DFT results

Formula  Symmetry  System  Theory  Bader charge of one O atom 1.0 Å from the defect center [e]  Bader charge of one O atom 1.9 Å from the defect center [e]  Bader charge of one O atom 2.5 Å from the defect center [e]  Bader charge of one Si atom 2.6 Å from the defect center [e]  Bader charge of one O atom 2.6 Å from the defect center [e]  Bader charge of one O atom 3.1 Å from the defect center [e]
alpha-quartz SiO$_{2}$  P3$_{2}$21, no. 154  Si-site Ga neighboring an interstitial H atom (Ga$_{\mathrm{Si}}$–H$_{\mathrm{i}}$), charge 0  r²SCAN  -1.45  -1.48  -1.48  3.25  -1.48  -1.63